* perovskite samarium orthochromite, (001) slab: r2SCAN+U surface energy 1.8 J/m2
* cubic ordered Mg0.75Cd0.25Te [P-43m], (100) slab: r2SCAN+rVV10 surface energy 0.6 J/m2